Calculated properties

Formula, System, Theory, Remark, "Base-10 logarithm of the reaction probability per incident gas molecule at 300 °C, if not blocked by the layer"
reaction Ru(Me-amd)2(CO)2* → Ru(Me-amd)2(CO)* + CO* on Ru(0001) precovered with 5.7 CO per nm², "1.59 nm² cell, Me-amd: N,N'-dimethylacetamidinate", harmonic transition-state theory on RPBE//rev-vdW-DF2, "may be too fast, as any rise to the separated fragments isn't counted", -26.9